Simulation summary

At the GGA-PBE level, NiAs-type MnSb (P63/mmc) (remark: not the ground state) shows a calculated band gap Eg of 0.0 eV.
According to PBE+D3(BJ), SbB7N8 (Cm) (uniaxial strain ε = +1.5% along [010]) has a longest B–neighbour distance in the first coordination sphere of 1.486 Å.